HfO2/SiO2 (IL)/Si(001), Si atom (bonded to 4 O at 1.58 to 1.85 Å; 3.1 Å from the defect's centre; 2.2 Å into the amorphous SiO2 from the Si/SiO2 interface at the channel's lower face) at an O vacancy (charge +2; 2.6 Å into the amorphous SiO2 from the SiO2/HfO2 interface nearest the channel's lower face) in a stack / DFT-HSE06 (remark: one small model of the interface; includes a wider rearrangement of the stack; atoms move off their sites) / Si IAO charge (ground state) 1.78 e
SiO2 on Si3N4, Si atom (bonded to 3 O at 1.59 to 1.83 Å and 1 N at 1.67 Å; 2.5 Å from the defect's centre; 1.2 Å into the amorphous SiO2 from the interface) at an O vacancy (charge +2; 0.2 Å into the amorphous SiO2 from the interface) in a stack / DFT-HSE06 (remark: one small model of the interface; the defect has rebonded away from its first site) / Si IAO charge (ground state) 1.75 e
SiO2 on (110) silicon, Si atom (bonded to 3 O at 1.58 to 1.62 Å and 1 Cl at 2.01 Å; bonded to the added Cl; 4.2 Å into the amorphous SiO2 from the interface) at a Si dangling bond (backed by three O) with added Cl (charge 0; 4.6 Å into the amorphous SiO2 from the interface) in a stack / DFT-HSE06 (remark: one small model of the interface) / Si IAO charge (ground state) 1.68 e
Hf0.5Zr0.5O2/SiO2 (IL)/Si(001), Si atom (bonded to 3 O at 1.69 to 1.78 Å and 1 Zr at 3.26 Å; 1.3 Å from the defect's centre; 0.7 Å into the amorphous SiO2 from the SiO2/Hf0.5Zr0.5O2 interface nearest the channel's lower face) at an O vacancy (charge 0; 0.1 Å into the amorphous Hf0.5Zr0.5O2 from the SiO2/Hf0.5Zr0.5O2 interface nearest the channel's lower face) in a stack / DFT-HSE06 (remark: one small model of the interface) / Si IAO charge (ground state) 0.96 e
SiO2 on Si0.75Ge0.25(110) strained to Si, Si atom (bonded to 1 H at 1.51 Å, 1 O at 1.72 Å and 3 Si at 2.36 to 2.45 Å; bonded to the added H; 0.4 Å into the Si0.75Ge0.25 from the interface) at interstitial H (charge -1; 0.1 Å into the Si0.75Ge0.25 from the interface) in a stack / DFT-HSE06 (remark: one small model of the interface) / Si IAO charge (ground state) 0.48 e
SiO2/Si0.5Ge0.5(001) stack with the Si0.5Ge0.5 coherently strained to silicon, Si atom (bonded to 3 O at 1.62 to 1.66 Å and 1 Si at 2.47 Å; 1.3 Å from the defect's centre; 5.6 Å into the amorphous SiO2 from the interface) at an O vacancy (charge 0; 5.6 Å into the amorphous SiO2 from the interface) in a stack / DFT-HSE06 (remark: one small model of the interface; the alloy is an ordered stand-in) / Si IAO charge (ground state) 1.42 e
o-Hf0.5Zr0.5O2(100)/a-SiO2 heterostructure, Si atom (bonded to 3 O at 1.63 to 1.65 Å and 1 Si at 2.39 Å; 1.4 Å from the defect's centre; 4.1 Å into the amorphous SiO2 from the interface) at an O vacancy (charge 0; 3.0 Å into the amorphous SiO2 from the interface) in a stack / DFT-HSE06 (remark: one small model of the interface; the alloy is an ordered stand-in) / Si IAO charge (ground state) 1.42 e
pseudomorphic Ge on Si(001), Si atom (bonded to 1 H at 1.65 Å, 2 Si at 2.33 Å and 2 Ge at 2.37 to 2.57 Å; bonded to the added H; 1.0 Å into the Si from the interface) at interstitial H (charge -1; 1.9 Å into the Si from the interface) in a stack / DFT-HSE06 (remark: one small model of the interface) / Si IAO charge (ground state) 0.11 e
heteroepitaxial Si0.5Ge0.5 on Si(001) constrained to the substrate's in-plane lattice constant, Si atom (bonded to 3 Si at 2.33 to 2.35 Å and 1 Ge at 2.39 Å; 3.2 Å from the defect's centre; 6.3 Å into the Si0.5Ge0.5 from the interface) at interstitial H (charge +1; 8.3 Å into the Si0.5Ge0.5 from the interface) in a stack / DFT-HSE06 (remark: one small model of the interface) / Si IAO charge (ground state) 0.01 e